Simulation summary

When BaCe3O4Cl4 (P4mm) is calculated with r2SCAN+D3, the E<sub>f</sub> is -3.36 eV atom⁻¹.